MgGa2V3O8 in C2/m by r²SCAN+U → plasma energy 1.09 eV, rms Fermi velocity ⟨v_F²⟩^(1/2) 2.92 ×10⁵ m/s, ρ_0λ product 129 ×10⁻¹⁶ Ω m², minimum plasma frequency 0.03 eV, maximum Drude plasma frequency 1.89 eV, ρλ product along the best axis 43.1 ×10⁻¹⁶ Ω m²
Sr2Sc2Si2O in I4/mmm by DFT (r2SCAN) → plasma energy 0.54 eV, rms Fermi velocity ⟨v_F²⟩^(1/2) 3.18 ×10⁵ m/s, ρ_0λ product 668 ×10⁻¹⁶ Ω m², minimum plasma frequency 0.24 eV, maximum Drude plasma frequency 0.64 eV, ρλ product along the best axis 504 ×10⁻¹⁶ Ω m²